DFT results

## V2Ru5Rh [I4/mmm, No. 139]
r²SCAN results
V 3d PDOS at EF (states/eV/V atom): 0.88
Ru 4d PDOS at EF (states/eV/Ru atom): 0.97
Rh 4d PDOS at EF (states/eV/Rh atom): 0.58

## Sr2AuGa2 [C2/m, No. 12]
r²SCAN results
Sr 4d PDOS at EF (states/eV/Sr atom): 0.43
Au 5d PDOS at EF (states/eV/Au atom): 0.081
Ga 4s PDOS at EF (states/eV/Ga atom): 0.029
Ga 4p PDOS at EF (states/eV/Ga atom): 0.74

## CrMnAlC [P-3m1]
r²SCAN results
Cr 3d PDOS at EF (states/eV/Cr atom): 0.97
Mn 3d PDOS at EF (states/eV/Mn atom): 0.49
Al 3p PDOS at EF (states/eV/Al atom): 0.076
C 2p PDOS at EF (states/eV/C atom): 0.046

## HgGaBr [P3m1, No. 156]
r2SCAN+rVV10 results
Hg 5d PDOS at EF (states/eV/Hg atom): 0.00
Ga 4s PDOS at EF (states/eV/Ga atom): 0.006
Ga 4p PDOS at EF (states/eV/Ga atom): 0.015
Br 4p PDOS at EF (states/eV/Br atom): 0.005

## Hf2Ni2Sn [Cmmm, No. 65]
r²SCAN results
Hf 5d PDOS at EF (states/eV/Hf atom): 0.64
Ni 3d PDOS at EF (states/eV/Ni atom): 0.30
Sn 5s PDOS at EF (states/eV/Sn atom): 0.038
Sn 5p PDOS at EF (states/eV/Sn atom): 0.24

## ScZrCu10 [Pmmm, No. 47]
r²SCAN results
Sc 3d PDOS at EF (states/eV/Sc atom): 1.29
Zr 4d PDOS at EF (states/eV/Zr atom): 2.37
Cu 3d PDOS at EF (states/eV/Cu atom): 0.19

## YMnNi4 [F-43m, No. 216]
r²SCAN results
Y 4d PDOS at EF (states/eV/Y atom): 0.40
Mn 3d PDOS at EF (states/eV/Mn atom): 0.24
Ni 3d PDOS at EF (states/eV/Ni atom): 0.87

## Ti3NbN [C2/m, No. 12]
r²SCAN results
Ti 3d PDOS at EF (states/eV/Ti atom): 1.05
Nb 4d PDOS at EF (states/eV/Nb atom): 1.04
N 2p PDOS at EF (states/eV/N atom): 0.057

## Hf6PdSn2 [P-62m, No. 189]
r²SCAN results
Hf 5d PDOS at EF (states/eV/Hf atom): 0.76
Pd 4d PDOS at EF (states/eV/Pd atom): 0.14
Sn 5s PDOS at EF (states/eV/Sn atom): 0.010
Sn 5p PDOS at EF (states/eV/Sn atom): 0.18

## NdCu2In [Fm-3m]
r²SCAN results
Nd 5d PDOS at EF (states/eV/Nd atom): 0.58
Cu 3d PDOS at EF (states/eV/Cu atom): 0.086
In 5s PDOS at EF (states/eV/In atom): 0.011
In 5p PDOS at EF (states/eV/In atom): 0.38

## Y12Ni6In [Im-3, No. 204]
r²SCAN results
Y 4d PDOS at EF (states/eV/Y atom): 0.88
Ni 3d PDOS at EF (states/eV/Ni atom): 0.42
In 5s PDOS at EF (states/eV/In atom): 0.013
In 5p PDOS at EF (states/eV/In atom): 0.51

## Sr5Sn3F [I4/mcm, No. 140]
r²SCAN results
Sr 4d PDOS at EF (states/eV/Sr atom): 0.29
Sn 5s PDOS at EF (states/eV/Sn atom): 0.002
Sn 5p PDOS at EF (states/eV/Sn atom): 0.76
F 2p PDOS at EF (states/eV/F atom): 0.007

## MgIn2Sn [P4/mmm, No. 123]
r²SCAN results
In 5s PDOS at EF (states/eV/In atom): 0.17
In 5p PDOS at EF (states/eV/In atom): 0.29
Sn 5s PDOS at EF (states/eV/Sn atom): 0.090
Sn 5p PDOS at EF (states/eV/Sn atom): 0.54

## BaAg6Bi2 [P4/mmm, No. 123]
r2SCAN+rVV10 results
Ba 5d PDOS at EF (states/eV/Ba atom): 0.31
Ag 4d PDOS at EF (states/eV/Ag atom): 0.053
Bi 6s PDOS at EF (states/eV/Bi atom): 0.028
Bi 6p PDOS at EF (states/eV/Bi atom): 0.64

## Zr2MoB6 [P6/mmm, No. 191]
r²SCAN results
Zr 4d PDOS at EF (states/eV/Zr atom): 0.43
Mo 4d PDOS at EF (states/eV/Mo atom): 1.11
B 2p PDOS at EF (states/eV/B atom): 0.092

## Zr6Sb2N [C2/m, No. 12]
r²SCAN results
Zr 4d PDOS at EF (states/eV/Zr atom): 0.71
Sb 5s PDOS at EF (states/eV/Sb atom): 0.009
Sb 5p PDOS at EF (states/eV/Sb atom): 0.060
N 2p PDOS at EF (states/eV/N atom): 0.063

## TaPd2Cu [Pmmn, No. 59]
r²SCAN results
Ta 5d PDOS at EF (states/eV/Ta atom): 0.97
Pd 4d PDOS at EF (states/eV/Pd atom): 0.20
Cu 3d PDOS at EF (states/eV/Cu atom): 0.11

## Ir2ZnSn2 [Immm, No. 71]
r²SCAN results
Ir 5d PDOS at EF (states/eV/Ir atom): 0.51
Zn 3d PDOS at EF (states/eV/Zn atom): 0.014
Sn 5s PDOS at EF (states/eV/Sn atom): 0.089
Sn 5p PDOS at EF (states/eV/Sn atom): 0.24

## MoCrIr2 [Pmm2]
r²SCAN results
Mo 4d PDOS at EF (states/eV/Mo atom): 0.72
Cr 3d PDOS at EF (states/eV/Cr atom): 0.48
Ir 5d PDOS at EF (states/eV/Ir atom): 0.39

## Au3In2Sn2 [C2/m, No. 12]
r²SCAN results
Au 5d PDOS at EF (states/eV/Au atom): 0.074
In 5s PDOS at EF (states/eV/In atom): 0.10
In 5p PDOS at EF (states/eV/In atom): 0.38
Sn 5s PDOS at EF (states/eV/Sn atom): 0.082
Sn 5p PDOS at EF (states/eV/Sn atom): 0.45

## Sc6FeCu5 [Immm]
r²SCAN results
Sc 3d PDOS at EF (states/eV/Sc atom): 0.83
Fe 3d PDOS at EF (states/eV/Fe atom): 0.79
Cu 3d PDOS at EF (states/eV/Cu atom): 0.13

## Sc2CuGa2 [C2/m, No. 12]
r²SCAN results
Sc 3d PDOS at EF (states/eV/Sc atom): 0.78
Cu 3d PDOS at EF (states/eV/Cu atom): 0.11
Ga 4s PDOS at EF (states/eV/Ga atom): 0.013
Ga 4p PDOS at EF (states/eV/Ga atom): 0.29

## HfRh2Cu [Fm-3m, No. 225]
r²SCAN results
Hf 5d PDOS at EF (states/eV/Hf atom): 0.55
Rh 4d PDOS at EF (states/eV/Rh atom): 0.69
Cu 3d PDOS at EF (states/eV/Cu atom): 0.26

## La2Zn3Ge6 [Cmcm]
r²SCAN results
La 5d PDOS at EF (states/eV/La atom): 0.41
La 4f PDOS at EF (states/eV/La atom): 0.076
Zn 3d PDOS at EF (states/eV/Zn atom): 0.008
Ge 4s PDOS at EF (states/eV/Ge atom): 0.029
Ge 4p PDOS at EF (states/eV/Ge atom): 0.18

## Ba6SbS4 [Cmcm, No. 63]
r2SCAN+rVV10 results
Ba 5d PDOS at EF (states/eV/Ba atom): 0.24
Sb 5s PDOS at EF (states/eV/Sb atom): 0.004
Sb 5p PDOS at EF (states/eV/Sb atom): 0.035
S 3p PDOS at EF (states/eV/S atom): 0.011

## Ca2MgIn2 [C2/m, No. 12]
r²SCAN results
Ca 3d PDOS at EF (states/eV/Ca atom): 0.42
In 5s PDOS at EF (states/eV/In atom): 0.029
In 5p PDOS at EF (states/eV/In atom): 0.75

## La2Pd4GaAs3 [P-4m2, No. 115]
r²SCAN results
La 5d PDOS at EF (states/eV/La atom): 0.43
La 4f PDOS at EF (states/eV/La atom): 0.11
Pd 4d PDOS at EF (states/eV/Pd atom): 0.28
Ga 4s PDOS at EF (states/eV/Ga atom): 0.12
Ga 4p PDOS at EF (states/eV/Ga atom): 0.34
As 4s PDOS at EF (states/eV/As atom): 0.037

## Y2InSn [P4/mmm, No. 123]
r²SCAN results
Y 4d PDOS at EF (states/eV/Y atom): 0.87
In 5s PDOS at EF (states/eV/In atom): 0.055
In 5p PDOS at EF (states/eV/In atom): 0.36
Sn 5s PDOS at EF (states/eV/Sn atom): 0.037
Sn 5p PDOS at EF (states/eV/Sn atom): 0.27

## SrCo4Ge6 [I-42m, No. 121]
r²SCAN results
Sr 4d PDOS at EF (states/eV/Sr atom): 0.14
Co 3d PDOS at EF (states/eV/Co atom): 0.68
Ge 4s PDOS at EF (states/eV/Ge atom): 0.017
Ge 4p PDOS at EF (states/eV/Ge atom): 0.18

## Mg2RhGe [R3m, No. 160]
r²SCAN results
Rh 4d PDOS at EF (states/eV/Rh atom): 0.38
Ge 4s PDOS at EF (states/eV/Ge atom): 0.036
Ge 4p PDOS at EF (states/eV/Ge atom): 0.41

## Fe7Co4Ga [P-1, No. 2]
r²SCAN results
Fe 3d PDOS at EF (states/eV/Fe atom): 0.37
Co 3d PDOS at EF (states/eV/Co atom): 0.34
Ga 4s PDOS at EF (states/eV/Ga atom): 0.053
Ga 4p PDOS at EF (states/eV/Ga atom): 0.24

## Ba2Pt2Ag [Immm, No. 71]
r²SCAN results
Ba 5d PDOS at EF (states/eV/Ba atom): 0.31
Pt 5d PDOS at EF (states/eV/Pt atom): 0.17
Ag 4d PDOS at EF (states/eV/Ag atom): 0.037